First-principles data

* alpha-quartz GeO2, As_O defect: hybrid DFT (HSE06) (remark: not checked against measurements) no-phonon line energy for hole trapping by the defect in charge state -1 4.56 eV, reorganisation energy λ for hole capture by a centre of charge -1 1.18 eV, mean phonon energy ħω for hole capture at q = -1 51 meV, HR factor S, lower limit (h⁺ capture, charge state -1) 23.0, classical NMP hole-capture barrier (initial charge state -1) 2.42 eV, emission maximum assuming radiative hole capture by a center of charge -1 3.38 eV